Computed values

When C7H3F2As (P21/m) (at 2 gigapascals) is calculated with rVV10, the reciprocal of the direction-averaged inverse hole effective mass is 2.107 m_0.
When CsRbMnF5 (Pmmm) is calculated with r2SCAN meta-GGA (remark: doubtful), the electron band mass is 3.82 m_0.
We ran GGA-PBEsol on Co3Cu3Al2 (Amm2) (+0.75% biaxial strain parallel to (001)) and found that its d_max from Al to its first coordination shell is 2.574 angstrom and its strain component in the direction normal to (001) is -0.682 %.
We ran rev-vdW-DF2 on HfPtSe4 (P1) and found that its average volume per atom is 23.4 Å^3/atom.
When La4Sc3InO12 (P-1) is calculated with r2SCAN meta-GGA, the average volume per atom is 13.6 Å^3/atom.
We ran DFT-LDA on KHCl2 (I4/mcm) and found that its electron band mass is 0.40 m_0.
When Li2CdGeS4 (I-42m) is calculated with PET-MAD-S 1.6 (machine-learned potential) (remark: without LO-TO splitting), the top zone-centre optical mode is 385 1/cm.
When Ta3W5 (R32) is calculated with GGA-PBEsol, the average DOS within approximately ±0.2 eV of the Fermi level is 0.735 states/eV per atom.
We ran rev-vdW-DF2 on Re2SSeTe2 (P3m1) and found that its average DOS within approximately ±0.2 eV of the Fermi level is 0.917 states/eV per atom.
We ran mBEEF on hexagonal Pt2Si (sheared by +3% between the [1-100] and [11-20] axes) and found that its average DOS within approximately ±0.2 eV of the Fermi level is 0.201 states/eV per atom.
When Ca2ZrSnO6 (Pm) is calculated with GGA-PBEsol, the average volume per atom is 13.7 Å^3/atom.
We ran WC on Sr2Ca2SiGe (Imma) (+1.5% biaxial strain in the (001) plane) and found that its reciprocal of the direction-averaged inverse hole effective mass is 0.399 m_0.